Calculated properties

formula, case, functional, remark, result
vacuum-separated ZrO2 (001) slab containing 6 cation planes and constructed from the non-centrosymmetric orthorhombic structure (space group Pca2_1), "bulk polarization along c, 1×2 supercell (53 Å²) containing 2 In in place of Zr in the central layers and 1 O vacancy, with 2 OH⁻ bound to the positive termination and as many H⁺ to the negative", r²SCAN on r²SCAN+rVV10 geometries, not checked against measurements; includes a rearrangement of a face, "solution energy per In, taking up bixbyite In2O3 and giving off monoclinic ZrO2 0.211 eV per In"
a free-standing (0001) film of 7 cation layers cut from wurtzite (P63mc) GaN, "2×2 cell, with 3 × (OH⁻ added on the positive face and H⁺ added on the negative face), doped with 1 In for Ga per 35 Å² cell, dopants in the middle layers", r²SCAN on r²SCAN+rVV10 geometries, not checked against measurements, solution energy (taking up wurtzite InN and giving off wurtzite GaN) 0.542 eV per In